TiN(100)/Co₂MnSn(100) by r2SCAN+rVV10 → W_sep 4.48 J/m^2, shortest interatomic distance across the interface 1.89 Å, ΔΦ (TiN relative to Co₂MnSn) -1.52 eV
hexagonal MoS₂(0001)/GeS(100) by r2SCAN+rVV10 → W_sep 0.388 J/m^2, shortest interatomic distance across the interface 3.33 Å, interface dipole Δ 0.123 eV
Bi(011̄2)/ZnPtF₆(011̄2) by r2SCAN+rVV10 (remark: this method failed a lab check: work of separation) → W_sep 0.529 J/m^2
TiW(111) [bcc (111)]/TiAl₃(001) by r2SCAN+rVV10 → W_sep 4.12 J/m^2, shortest interatomic distance across the interface 2.51 Å, ΔΦ (TiW relative to TiAl₃) 0.124 eV
Fm-3m Pt(100) on C2/m NbAs2(20-1) by r2SCAN+rVV10 → W_sep 3.55 J/m^2, shortest interatomic distance across the interface 2.38 Å, ΔΦ (Pt relative to NbAs₂) 0.751 eV
Ta₃AlC₂(0001)/ZrIr₃(111) by r2SCAN+rVV10 → W_sep 5.64 J/m^2, shortest interatomic distance across the interface 2.49 Å, ΔΦ (Ta₃AlC₂ relative to ZrIr₃) 0.116 eV
LaSe(100)/NbB₂(101̄1) by r2SCAN+rVV10 → W_sep 1.98 J/m^2, shortest interatomic distance across the interface 2.58 Å, ΔΦ (LaSe relative to NbB₂) -2.02 eV
hexagonal Co(0001)/TaNi₂(001) by r2SCAN+rVV10 → W_sep 4.29 J/m^2, shortest interatomic distance across the interface 2.28 Å, ΔΦ (Co relative to TaNi₂) -0.244 eV
BiSe₂(100)/CuInSe₂(110) by r2SCAN+rVV10 → W_sep 0.681 J/m^2, shortest interatomic distance across the interface 2.42 Å, interface dipole Δ -0.589 eV
Sb(0001)/α-W(110) by r2SCAN+rVV10 → W_sep 1.78 J/m^2, shortest interatomic distance across the interface 2.71 Å, ΔΦ (Sb relative to W) -0.589 eV
Nb₂Se(001)/Mg(0001) by r2SCAN+rVV10 → W_sep 1.06 J/m^2, shortest interatomic distance across the interface 2.63 Å, ΔΦ (Nb₂Se relative to Mg) -0.226 eV
In(101)/Co₂FeGa(100) by r2SCAN+rVV10 → W_sep 2.79 J/m^2, shortest interatomic distance across the interface 2.57 Å, ΔΦ (In relative to Co₂FeGa) -0.190 eV
Nb₅Te₄(100)/MgB₉N(101̄1) by r2SCAN+rVV10 (remark: this method failed a lab check: work of separation) → W_sep 1.90 J/m^2
cubic NbN(100)/ZnO₂H₂(001) by r2SCAN+rVV10 (remark: this method failed a lab check: work of separation) → W_sep 1.01 J/m^2
Ru₂Si(010)/CaGeN₂(100) by r2SCAN+rVV10 (remark: this method failed a lab check: work of separation) → W_sep 3.44 J/m^2
InNbO₄(010)/BeS(110) by r2SCAN+rVV10 → W_sep 0.858 J/m^2, shortest interatomic distance across the interface 1.60 Å, interface dipole Δ -1.78 eV
Y₂C(101̄4)/BiOF(001) by r2SCAN+rVV10 (remark: this method failed a lab check: work of separation) → W_sep 1.49 J/m^2
P2/c GdTaO4(010) on P-1 Mg2V2O7(001) by r2SCAN+rVV10 → W_sep 1.77 J/m^2, shortest interatomic distance across the interface 2.03 Å, interface dipole Δ 0.275 eV
PbO(100)/CuInSe₂(101) by r2SCAN+rVV10 → W_sep 0.234 J/m^2, shortest interatomic distance across the interface 3.37 Å, interface dipole Δ -0.0809 eV
cubic GeTe(100)/SrCaSi(001), coincidence cell 2 by r2SCAN+rVV10 → W_sep 1.22 J/m^2, shortest interatomic distance across the interface 2.44 Å, interface dipole Δ 1.63 eV
Pt(110)/Nb₄O₅(100) by r2SCAN+rVV10 → W_sep 5.22 J/m^2, shortest interatomic distance across the interface 2.53 Å, ΔΦ (Pt relative to Nb₄O₅) 1.25 eV
YZn(110)/BaNbO₃(110) by r2SCAN+rVV10 → W_sep 1.74 J/m^2, shortest interatomic distance across the interface 2.11 Å, ΔΦ (YZn relative to BaNbO₃) 0.696 eV
Ca(110)/monoclinic Al₂O₃(100) by r2SCAN+rVV10 (remark: this method failed a lab check: work of separation) → W_sep 0.572 J/m^2
film of Ce(001) on TiN(001) (rock salt type) by r2SCAN+rVV10 → W_sep 2.12 J/m^2, adhesion energy Wad (capped at twice the metal's surface energy) 2.12 J/m^2, contact angle (CA) 63.3 deg, film–substrate separation 2.51 Å
CdTe(110)/InGaAs₂(112) [zincblende (110)] by r2SCAN+rVV10 → W_sep 0.441 J/m^2, shortest interatomic distance across the interface 2.57 Å, interface dipole Δ -0.0693 eV
film of Ir(001) on HfO₂(1̄11) (baddeleyite structure) by r2SCAN+rVV10 (remark: this method failed a lab check: a work of adhesion's change between two substrates) → W_sep 1.58 J/m^2, adhesion energy Wad (capped at twice the metal's surface energy) 1.58 J/m^2, contact angle (CA) 124 deg
P42/nmc Zn3P2(001) on R-3m NaYS2(10-14) by r2SCAN+rVV10 → W_sep 0.784 J/m^2, shortest interatomic distance across the interface 2.35 Å, interface dipole Δ 1.42 eV
Sc₂Te₃(001)/Ba₂BiSbO₆(112̄0) by r2SCAN+rVV10 → W_sep 0.999 J/m^2, shortest interatomic distance across the interface 1.89 Å, interface dipole Δ 0.132 eV
RuO₂(110)/Ru(101̄0), coincidence cell 3 by r2SCAN+rVV10 → W_sep 2.85 J/m^2, shortest interatomic distance across the interface 1.82 Å, ΔΦ (RuO₂ relative to Ru) 0.609 eV
LaYO₃(100)/MgGeP₂(001), coincidence cell 2 by r2SCAN+rVV10 → W_sep 1.35 J/m^2, shortest interatomic distance across the interface 1.65 Å, interface dipole Δ -1.80 eV
Pm-3m ScAl3(111) on Fm-3m BaTe(100) by r2SCAN+rVV10 (remark: this method failed a lab check: work of separation) → W_sep 0.787 J/m^2
film of Pt(111) on Sr-terminated SrZrO₃(101) (orthorhombic perovskite type) by r2SCAN+rVV10 (remark: this method failed a lab check: a work of adhesion's change between two substrates) → W_sep 1.19 J/m^2, adhesion energy Wad (capped at twice the metal's surface energy) 1.19 J/m^2, contact angle (CA) 116 deg